Formula	Case	Theory	Remark	Electronic reaction energy [eV]	Reaction free energy with each gas at 1 bar (200 °C) [eV]	Reaction free energy with each gas at 1 bar (300 °C) [eV]	Reaction free energy with each gas at 1 bar (400 °C) [eV]
reaction Cu(hfac)2(g) + 2 AlH3(N(CH3)3)(g) → Cu(s) + 2 AlH2(hfac)(g) + 2 N(CH3)3(g) + H2(g)	hfac: hexafluoroacetylacetonate	RPBE//rev-vdW-DF2	this method missed its lab check, putting depositions too far uphill	-3.06	-4.57	-4.85	-5.14
reaction WO2Cl2(g) + 1/2 CH3CH2OH(g) → W(s) + CO2(g) + 2 HCl(g) + 1/2 H2O(g)	-	rev-vdW-DF2	this method missed its lab check, putting depositions too far uphill	1.93	0.58	0.33	0.09